Crystal  Space group  System  Functional  Remark  Result
cubic GaAs  -  N_As–S_As, charge +1, Cs symmetry, local vibrational mode: the 2nd highest of 3  r²SCAN  the cell may be too small  harmonic ¹⁴N → ¹⁵N isotope shift for the defect N atom -14.2 cm⁻¹
ordered Hf₀.₅Zr₀.₅O₂  No. 7  N_O–Ta_Hf, polar orthorhombic phase, Hf and Zr in alternate (001) planes, charge +2, at a 3-fold site of O, C1 symmetry, local vibrational mode: the only one  RPBE at r2SCAN's lattice  its lab check passed, but had no case like this; may lie within the host's longitudinal optical band  wave number within the harmonic approximation 795 cm⁻¹
near-interfacial O_i defect in an a-HfO₂/a-SiO₂ stack  -  1.0 Å into the amorphous HfO2 from interface 2, bonded to 2 Hf + 1 O at charge +2, bonded to 2 Hf + 1 Si at charge -2  HSE06  one site in one model  net spin moment of the cell at charge +2 0.00 μ_B; d_min of the O atom (bond to O, q = +2) 1.451 Å; Q(O) from IAO analysis, charge state +2 -0.41 e
amorphous phase of In-Ga-Zn-O with 4:1:1 cation stoichiometry  -  12 O atoms (those within 4 Å of the defect) at an O vacancy holding one H (charge +1; as H on metal; the missing O was bonded to 3 In; nearest metals In at 2.1 Å, In at 2.3 Å, In at 2.5 Å, In at 3.1 Å and In at 3.2 Å)  r²SCAN  not checked against measurements; a learned potential made the glass; without the cell's charged background, about 0.2 eV higher per unit of positive charge  mean initial-state O 1s core-level shift (CLS) in binding energy vs. the same atoms without the defect 0.12 eV
interstitial-type B defect near the boundary of a SiO₂ layer on Si₃N₄  -  1.1 Å into the amorphous Si3N4 from interface 2, bonded to 1 N + 2 O at charge +3, bonded to 1 N + 1 O + 1 Si at charge -1  HISS  one site in one model; includes a wider rearrangement of the stack; not converged with the cell's size; the same calculation in HSE06 missed its lab check  effective U for charge state 0 -1.55 eV
polar orthorhombic HfO₂ (space group Pca2_1) with 6.25% of the cations replaced by La and 6.25% by Nb  -  (001) film at +2% biaxial strain, one quasi-random Hf28La2Nb2O64 cell, uniform polarization reversal with oxygen crossing the cation planes, through Pbcm  r2SCAN+rVV10  -  mean anion shift relative to the cation sublattice 0.752 Å; average effective charge carried by an anion during switching -2.09 e
amorphous phase of In-Ga-Zn-O with 1:3:6 cation stoichiometry  -  Zn atom (bonded to 4 O; 3.10 Å from the defect) at interstitial H (charge -1; as H on metal; nearest metals Zn at 1.6 Å, Zn at 1.7 Å, Zn at 2.9 Å, Zn at 3.1 Å and Zn at 3.2 Å)  r²SCAN  not checked against measurements; a learned potential made the glass; usually not the lowest form at this charge; includes a lasting rearrangement of the glass; without the cell's charged background, about 0.2 eV higher per unit of positive charge; with the core hole its sign may differ  initial-state Zn 1s binding energy relative to the average for zinc in the defect-free film 0.03 eV; initial-state zinc 1s core-electron binding energy minus that of the same atom without the defect 0.00 eV
alpha-Al₂O₃  No. 167  Hf_Al–Zn_Al, charge -1, spin 1/2, about C1 symmetry, nucleus: Al with 6 O at 1.85 to 2.00 Å, 3.52 Å from the atom with the most spin  PBEsol on HSE06 geometries  the isotropic part lacks core polarization  ²⁷Al isotropic hyperfine coupling constant 11.0 MHz; ²⁷Al dipolar hyperfine coupling b (A∥ = a_iso + 2b) 1.32 MHz
TDMAT adsorbate on the otherwise clean Pt(111) surface  -  coverage 0.94 per nm², intact  r2SCAN+rVV10  this method missed its lab check; the program warned about an electronic state  ΔE_ads (negative means binding) -3.57 eV
beta-Si₃N₄  -  Ge_Si–Hf_Si, net spin 0 μB at charge 0 and 1 μB at charge -1  DD-r2SCAN  one charge is never the lowest (negative U); the pair isn't bound at some charges; such barriers missed their lab check, and real ones can be far lower  classical barrier to electron trapping by the defect in charge state 0, from configuration-coordinate curves 0.26 eV; electron capture barrier from Marcus theory (initial charge state 0) 0.10 eV
the reaction AlH(CH3)2* → AlH(CH3)* + CH3* on Al/Rh-terminated RhAl(110) precovered with 7.9 CH3 per nm²  -  1.01 nm² cell  harmonic transition-state theory on r2SCAN+rVV10//rev-vdW-DF2  the same calculation in rev-vdW-DF2 missed its lab check on clean surfaces' barriers; the surface itself rearranges; the layer rearranges into a higher form than its reference, and a lower one may exist  decadic logarithm of the forward rate coefficient in s⁻¹ at 200 °C -0.2; decadic logarithm of the forward rate coefficient in s⁻¹ at 300 °C 1.6; decadic logarithm of the forward rate coefficient in s⁻¹ at 400 °C 2.8; log10 of the reverse rate constant in s⁻¹ at 300 °C, per site at unit coverages 0.1; base-10 logarithm of the reaction probability per incident gas molecule at 300 °C, if not blocked by the layer -10.3
tetragonal TiSrO₃  No. 140  Au_Ti, net spin 1 μB at charge -2 and 0 μB at charge -3  r²SCAN  one charge is never the lowest (negative U); a lower electronic state was found; depends on the cell's size; may include a distortion of the host itself; such values missed their lab check  lattice relaxation energy in charge state -2, starting from the relaxed structure of charge state -3 1.38 eV; lattice relaxation energy in charge state -3, starting from the relaxed structure of charge state -2 1.40 eV
wurtzite GaN  No. 186  Ca_Ga–P_N, charge 0, spin 1/2, about C3v symmetry, nucleus: N with 3 Ga at 1.88 to 1.91 Å and 1 Ca at 2.18 Å, 3.56 Å from the atom with the most spin, mean of 3 alike  r2SCAN on HSE06 geometries  -  e²Qq/h (¹⁴N) -2.94 MHz; spin density integrated over the atom's Voronoi cell 0.020 electrons
conversion of C₆H₆* and O* to OH* and cyclic CCHCHCHCHCH* on iridium (100)  -  -  r2SCAN+rVV10//rev-vdW-DF2  not checked against measurements  reaction energy for separately adsorbed reactants and products 0.58 eV
diamond cubic Si  -  Zn_Si–Coᵢ, charge -1, spin 1, about C3v symmetry, nucleus: Si with 3 Si at 2.34 Å, 1 Zn at 2.43 Å and 1 Co at 2.65 Å, 2.65 Å from the atom with the most spin, mean of 3 alike  HSE06  -  spin density integrated over the atom's Voronoi cell 0.007 electrons; site-projected net spin of s character (PAW sphere) 0.004 electrons; integrated d spin density inside the atomic PAW sphere 0.001 electrons
•Ga≡N3 defect near the interface of SiO₂ on polar-face Al₀.₂₅Ga₀.₇₅N  -  0.6 Å into the Al0.25Ga0.75N from interface 1, the metal face, (0001), of Al0.25Ga0.75N against SiO2, total charge 0, reaction: among the atoms of Ga-H + HF, a step that breaks Ga-H and F-H and forms Al-F and H-H  r2SCAN+rVV10 + transition-state theory with a kT/h prefactor  one path at one site in one model; a more direct path may be much lower; an end point may not be fully relaxed; not checked against measurements  base-10 logarithm of the reverse rate constant (s⁻¹) including zero-point energy at 125 °C 5.0; base-10 logarithm of the reverse rate constant (s⁻¹) including zero-point energy at 400 °C 8.4
non-crystalline In-Ga oxide of metal composition In:Ga = 1:1  -  O atom (neighbours Ga at 1.96 Å (which has 5 O), In at 2.11 Å (6 O), In at 2.19 Å (6 O), In at 2.27 Å (5 O); 2.09 Å from the defect) at an O vacancy (charge 0; the missing O was bonded to 2 In and 2 Ga; nearest metals Ga at 1.3 Å, In at 1.9 Å, In at 2.2 Å, Ga at 2.6 Å and Ga at 3.6 Å)  LAK ΔSCF on r2SCAN geometries  not checked against measurements; a learned potential made the glass  ΔBE(O 1s) relative to the O mean in the defect-free film -0.29 eV
aqueous cleavage of the Si-O bond of Si(OH)3-OGe(OH)3 (a cluster model of SiGe's oxide) by OH⁻ with N(CH3)4⁺  -  3 further explicit waters, etchant at 1 mol/L, its parts already together, associative path  ωB97M-V/SMD//B3LYP-D4  this method missed its lab check  ΔEel(separated reactants → reactant complex) -117.5 kJ/mol; E_elec rel. to isolated reactants (TS1, Si-O formation/H transfer) -66.1 kJ/mol; electronic energy of the adduct intermediate relative to the separated reactants -103.5 kJ/mol; electronic energy ΔE of the second TS (rupture of the Si–O bond) measured from the separated reactants -76.0 kJ/mol; product complex (PC) electronic energy relative to infinitely separated reactants -108.5 kJ/mol
MgO in the rock-salt structure with Zn occupying 2 of the 16 Mg sites in the cell  -  one quasi-random cell, stress-free, space group Fmmm, pseudocubic axes a ≤ b ≤ c  PBEsol on r2SCAN+rVV10 geometries  not checked against measurements  average Born effective charge of Zn along the a axis 2.16 e; average Born effective charge of Zn along the b axis 2.17 e; mean Born effective charge Z*cc of Zn 2.17 e; average Born effective charge of Mg along the a axis 1.99 e; average Born effective charge of Mg along the b axis 1.99 e; mean Born effective charge Z*cc of Mg 1.99 e
polar orthorhombic (Pca21) Hf0.25Zr0.75O2 with Ga on 6.25% of the cation sites and compensating vacancies on 1.56% of the O sites  -  stress-free, one quasi-random Zr23Hf7Ga2O63 cell, lowest unconstrained path found for polarization reversal in 32 formula units  r²SCAN  not checked against measurements  ferroelectric switching barrier 25.1 meV per formula unit
rearranged form of bare β-Ga2O3(010), after replacing 10.2 O per nm² by 2 F each  -  reaction O(surface) + 2 HF(g) → 2 F(surface) + H2O(g), 1.37 nm² cell  r2SCAN+rVV10  not checked against measurements; a rebuilt layer, which a real surface needn't reach  mean energy of reaction for raising the coverage from 7.3 per nm² to this value -0.76 eV
amorphous Si4O5N2  -  reaction Si-N + HBr → Si-Br + H-N of one molecule with one Si-N bond, at one 1.62 Å bond picked for a low transition state, with the attacked Si bonded to 4 N, and the leaving N to 2 Si at an angle of 142° to the bond, with the molecule beside it, before it reacts  r2SCAN+rVV10  a learned potential made the glass  Si–N distance (attacked atom to leaving atom) 1.62 Å; Si–Br distance (attacked atom to the molecule's Br) 4.52 Å; Br–H distance (Br from the molecule, H the transferred atom) 1.43 Å; N(leaving)–H(transferred) distance 4.41 Å
subsurface O_i in NbSi₂(101̄2) (Si termination)  -  the most weakly bound atom of an adsorbed layer of 9.8 O atoms/nm² (10 per cell), with the others left on the surface, most stable site 2.15 to 4.3 Å deep  BEEF-vdW on rescaled rev-vdW-DF2 geometries  the same calculation in rev-vdW-DF2 missed its lab check on pure metals; the layer reconstructs the surface, and other reconstructions may be lower; reference state: metastable, as a structure with one of the layer's atoms under the surface lies lower  ΔE vs. O(ads) 2.75 eV
bond-breaking step CH₃CH₂OH* → CH₂CH₂OH* + H* on iodine-precovered molybdenum (110), 5.3 I nm⁻²  -  1.12 nm² cell  RPBE//rev-vdW-DF2  the layer rearranges into a higher form than its reference, and a lower one may exist; the barrier may be too high, as the path starts above the reactants' lowest state; the reactant is unbound in this method, so this means little  reaction barrier measured from the adsorbed reactant 1.72 eV
interstitial H near the interface of pseudomorphic Al0.5Ga0.5N on GaN(0001)  -  5.3 Å into the GaN from interface 1, the Ga face, (0001), of GaN against Al0.5Ga0.5N, bonded to 1 N at charge +1, bonded to 3 Ga at charge -1, Fermi level at the VBM of GaN, against H2 molecules  HSE06  one site in one model; its depth differs with its charge; not checked against measurements  ΔHf (q = +1) -0.77 eV
amorphous Nb₂O₅ network  -  reaction Nb-O + NH3 → Nb-NH2 + H-O of one molecule with one Nb-O bond, at one 2.05 Å bond picked as typical, with the attacked Nb bonded to 7 O, and the leaving O to 2 Nb at an angle of 110° to the bond  r2SCAN+rVV10  barely checked against measurements; a learned potential made the glass; other bonds change too; probably about 0.2 eV too low, to judge by coupled cluster on molecules; the search is unsure in glasses with a metal; the attacked bond doesn't fully break  ETS (vs. free gas + empty glass) 1.36 eV
rhombohedral YOF  No. 166  Re_Y  r²SCAN  this charge state isn't settled  shortest Re–O bond length, q = +1 2.00 Å; off-center displacement of Re (charge state +1) 0.25 Å
an As dangling bond (backed by two Ga and one As) near the interface of Al2O3 on As-terminated GaAs(001)  -  1.6 Å into the GaAs from interface 2, the lower As-terminated (001) face of GaAs against Al2O3, total charge 0, reaction: As-H + H′2 → As-H′ + HH′  HISS  one path at one site in one model; an end point may not be fully relaxed; more than one step, with one saddle converged; the path dips below its start; not checked against measurements  forward activation energy 1.00 eV
fluorinated hexagonal La₂O₃(0001) with F in a reconstructed form, loaded with 6.7 HF molecules per nm²  -  1.20 nm² cell  r2SCAN+rVV10  a rebuilt layer, which a real surface needn't reach  mean Bader charge of added F bonded to 2 La -0.81 e; d(F-La), mean for added F bonded to 2 La 2.420 Å
ligand redistribution NiCl₂(g) + SiH(CH₃)₃(g) → NiHCl(g) + SiCl(CH₃)₃(g)  -  -  r2SCAN-D4//ωB97X-D3(BJ)  not checked against measurements  enthalpy change from reactants to products at 298 K 42.7 kJ/mol
amorphous phase of In-Ga-Zn-O with 5:1:6 cation stoichiometry  -  O atom (bonded to 2 In and 2 Zn; 2.91 Å from the defect) at interstitial H (charge +1; as a hydroxyl; nearest metals Ga at 2.4 Å, In at 2.6 Å, Zn at 2.9 Å, In at 3.1 Å and In at 3.2 Å)  HSE06 on r2SCAN geometries  such values missed their lab check; a learned potential made the glass  ¹⁷O quadrupolar coupling constant C_Q 4.08 MHz
rutile TiO2 with 1 Er for Ti and 1 Ta for Ti in 16 formula units  -  lowest arrangement found, stress-free, space group Cm  DD-PBE0 on r2SCAN+rVV10 geometries  not checked against measurements; the rutile cell can't hold a distortion that may lower it; 4f levels left out  calculated band gap Eg 3.1 eV